hydroxylated (-111) surface of monoclinic HfO<sub>2</sub> with 2.3 terminal and 2.3 bridging OH groups per nm², C atom (in C10H31N5Ta; bonded to 3 H and N; one of 10 alike) of reacted Ta(NMe2)5 (turned into C10H31N5Ta (with H from the slab, on Hf and O)), adsorbed at an areal density of 0.76/nm² by PBEsol ΔSCF on r²SCAN+rVV10 geometries (remark: not checked against measurements; other products may be lower) => core-level C 1s binding-energy shift (relative to C bonded to 3 H and N in gaseous Ta(NMe2)5) -0.66 eV
surface-bound MoO<sub>2</sub>I<sub>2</sub> on (10-11)-oriented hexagonal MoSi<sub>2</sub> with silicon termination by r²SCAN+rVV10//rev-vdW-DF2 (remark: the same calculation in rev-vdW-DF2 missed its lab check on binding energies) => harmonic free energy of adsorption at 10 Pa and 200 °C -2.58 eV, harmonic free energy of adsorption at 10 Pa and 300 °C -2.28 eV, harmonic free energy of adsorption at 10 Pa and 400 °C -1.98 eV